DFT results

Compound  Symmetry  Functional  Specific surface energy [J m-2]
Nd2MgSe4(100)  Fd-3m  r²SCAN+rVV10  0.69